crystal  space group  theory  mixing energy relative to In₄GaAs₂Sb₃ and In₄GaP₂Sb₃ in the Cm structure [meV atom⁻¹]
In₄GaAsPSb₃  Cm, #8  PBEsol  0.034